Simulation summary

compound  system  method  remark  result
a-InGaZnO4 at a low density of 4.75 g/cm³  O atom (bonded to 1 In, 1 Ga and 1 Zn; 3.70 Å from the defect) at an O vacancy holding two H (charge +2; as one H on metal and a hydroxyl; the missing O was bonded to 2 In and 1 Ga; nearest metals Ga at 1.7 Å, In at 2.0 Å, In at 2.4 Å, Ga at 3.3 Å and Zn at 3.8 Å)  r2SCAN  such values missed their lab check; a learned potential made the glass  quadrupole coupling C_Q of ¹⁷O 5.73 MHz; field-gradient asymmetry η 0.15
amorphous indium gallium zinc oxide with an atomic ratio of In:Ga:Zn = 1:3:2  O atom (bonded to 1 In and 2 Ga; 3.01 Å from the defect) at an O vacancy (charge 0; the missing O was bonded to 1 In, 1 Ga and 2 Zn; nearest metals Ga at 1.5 Å, Zn at 1.5 Å, Zn at 2.3 Å, In at 2.7 Å and Ga at 3.4 Å)  HSE06 on r2SCAN geometries  such values missed their lab check; a learned potential made the glass  quadrupole coupling C_Q of ¹⁷O 5.69 MHz